First-principles data

crystal & case & theory & remark & O 1s binding energy shift in the initial-state approximation, relative to the O mean in the pristine film [eV] & O 1s binding energy shift in the initial-state approximation, relative to the same atom without the defect [eV] \\
\hline
amorphous 2:3:1 indium-gallium-zinc oxide & O atom (bonded to 1 In, 2 Ga and 1 Zn; 2.89 Å from the defect) at interstitial H (charge -1; as a hydroxyl; nearest metals Ga at 2.5 Å, In at 2.7 Å, Ga at 2.9 Å, In at 2.9 Å and Ga at 3.1 Å) & r²SCAN & not checked against measurements; a learned potential made the glass; metals trap two of the electrons, and in HSE06 such forms are almost never as stable as charge +1; without the cell's charged background, about 0.2 eV higher per unit of positive charge; with the core hole its sign may differ & -0.01 & 0.03 \\
amorphous In-Ga-Zn oxide (In:Ga:Zn = 1:1:2) & O atom (bonded to 1 In, 1 Ga and 1 Zn; 3.07 Å from the defect) at an O vacancy (charge 0; the missing O was bonded to 1 In and 2 Zn; nearest metals Zn at 1.6 Å, Zn at 1.6 Å, In at 2.1 Å, Zn at 2.8 Å and In at 3.0 Å) & r²SCAN & not checked against measurements; a learned potential made the glass; with the core hole its sign may differ & -0.26 & -0.11 \\
amorphous 1:4:1 indium-gallium-zinc oxide & O atom (bonded to 1 In, 1 Ga and 2 Zn; 3.86 Å from the defect) at interstitial H (charge +1; as a hydroxyl; nearest metals Zn at 2.4 Å, In at 2.7 Å, In at 2.8 Å, Zn at 2.9 Å and Ga at 3.2 Å) & r²SCAN & not checked against measurements; a learned potential made the glass; without the cell's charged background, about 0.2 eV higher per unit of positive charge; with the core hole its sign may differ & 0.02 & 0.18 \\
a-GaZnO (Ga:Zn = 2:1) & O atom (bonded to 2 Ga and 1 Zn; 3.58 Å from the defect) at an O vacancy (charge +2; the missing O was bonded to 2 Ga and 1 Zn; nearest metals Ga at 1.8 Å, Zn at 2.3 Å, Ga at 2.4 Å, Ga at 3.1 Å and Ga at 3.1 Å) & r²SCAN & not checked against measurements; a learned potential made the glass; without the cell's charged background, about 0.2 eV higher per unit of positive charge; with the core hole its sign may differ & 0.20 & -0.07 \\
amorphous In-Zn oxide (In:Zn = 2:1) & O atom (bonded to 3 In and 1 Zn; 2.95 Å from the defect) at interstitial H (charge +1; as a hydroxyl; nearest metals In at 2.6 Å, Zn at 2.6 Å, In at 2.7 Å, In at 2.7 Å and In at 3.0 Å) & r²SCAN & not checked against measurements; a learned potential made the glass; includes a lasting rearrangement of the glass; without the cell's charged background, about 0.2 eV higher per unit of positive charge; with the core hole its sign may differ & 0.40 & 0.08 \\
amorphous Ga2O3 & O atom (bonded to 3 Ga; 2.61 Å from the defect) at an O vacancy with one H 2.9 Å away (charge -1; as H on metal; the missing O was bonded to 3 Ga; the metals nearest to the vacant site are Ga at 1.3 Å, Ga at 1.6 Å, Ga at 2.6 Å, Ga at 3.5 Å and Ga at 3.5 Å) & r²SCAN & not checked against measurements; a learned potential made the glass; metals trap two of the electrons; without the cell's charged background, about 0.2 eV higher per unit of positive charge; with the core hole its sign may differ & -0.14 & -0.16 \\
a-GaZnO (Ga:Zn = 1:2) & O atom (bonded to 1 Ga and 3 Zn; 3.31 Å from the defect) at interstitial H (charge -1; as a hydroxyl; nearest metals Zn at 2.3 Å, Zn at 2.4 Å, Zn at 2.4 Å, Zn at 2.7 Å and Ga at 2.9 Å) & r²SCAN & not checked against measurements; a learned potential made the glass; it may ionize in a larger cell; metals trap two of the electrons, and in HSE06 such forms are almost never as stable as charge +1; includes a lasting rearrangement of the glass; without the cell's charged background, about 0.2 eV higher per unit of positive charge; with the core hole its sign may differ & 0.38 & 0.26 \\
a-InZnO (In:Zn = 5:1) & O atom (bonded to 4 In; 3.14 Å from the defect) at an O vacancy holding two H (charge 0; as two H on metals; the missing O was bonded to 3 In; nearest metals In at 1.8 Å, In at 2.2 Å, In at 2.3 Å, In at 3.1 Å and In at 3.3 Å) & r²SCAN & not checked against measurements; a learned potential made the glass; includes a lasting rearrangement of the glass; with the core hole its sign may differ & 0.36 & 0.23 \\
amorphous In-Ga-Zn oxide (In:Ga:Zn = 3:1:1) & O atom (bonded to 3 In and 1 Zn; 3.17 Å from the defect) at interstitial H (charge -1; as a hydroxyl; nearest metals Zn at 2.3 Å, In at 2.4 Å, In at 2.5 Å, In at 3.0 Å and In at 3.2 Å) & r²SCAN & not checked against measurements; a learned potential made the glass; it may ionize in a larger cell; metals trap two of the electrons, and in HSE06 such forms are almost never as stable as charge +1; without the cell's charged background, about 0.2 eV higher per unit of positive charge; with the core hole its sign may differ & 0.64 & 0.11 \\
amorphous 10:1:1 indium-gallium-zinc oxide & O atom (bonded to 3 In and 1 Ga; to 2 In and 1 Ga without the defect; 3.03 Å from the defect) at an O vacancy (charge +2; the missing O was bonded to 2 In and 1 Ga; nearest metals Ga at 1.3 Å, In at 2.4 Å, In at 2.5 Å, Zn at 2.9 Å and In at 3.3 Å) & r²SCAN & not checked against measurements; a learned potential made the glass; includes a lasting rearrangement of the glass; without the cell's charged background, about 0.2 eV higher per unit of positive charge; with the core hole its sign may differ & -0.28 & -0.06 \\
a-GaZnO (Ga:Zn = 1:5) & O atom (bonded to 3 Zn; 3.97 Å from the defect) at an O vacancy holding two H (charge +2; as one H on metal and a hydroxyl; the missing O was bonded to 2 Ga and 1 Zn; nearest metals Ga at 1.7 Å, Zn at 2.0 Å, Ga at 2.9 Å, Zn at 3.0 Å and Ga at 3.3 Å) & r²SCAN & not checked against measurements; a learned potential made the glass; without the cell's charged background, about 0.2 eV higher per unit of positive charge; with the core hole its sign may differ & -0.26 & 0.28 \\
a-InZnO (In:Zn = 1:2) & O atom (bonded to 3 Zn; to 1 In and 3 Zn without the defect; 3.39 Å from the defect) at an O vacancy with two H 4.3 Å away (charge 0; as two H on metals; the missing O was bonded to 4 In; the metals nearest to the vacant site are In at 2.2 Å, In at 2.7 Å, In at 2.7 Å, In at 2.9 Å and Zn at 3.0 Å) & r²SCAN & not checked against measurements; a learned potential made the glass; includes a lasting rearrangement of the glass; with the core hole its sign may differ & -0.79 & -0.71 \\